DFT results

CuLa2OP2 (C2/m) (at a temperature of 300 K) was studied in r²SCAN, where its a-axis lattice thermal conductivity of a single 100 nm grain equals 2.1 W m-1 K-1, its intragrain lattice thermal conductivity along b for a grain size of 100 nm equals 5.2 W m-1 K-1 and its lattice thermal conductivity κL of an individual 100 nm crystallite along the c axis equals 2.4 W m-1 K-1.

Within r²SCAN+rVV10, Ba6PdSe5 (C2/m) (at a temperature of 300 K) is found to have an a-axis lattice thermal conductivity of a single 100 nm grain of 3.2 W m-1 K-1, an intragrain lattice thermal conductivity along b for a grain size of 100 nm of 2.9 W m-1 K-1 and a lattice thermal conductivity κL of an individual 100 nm crystallite along the c axis of 3.2 W m-1 K-1.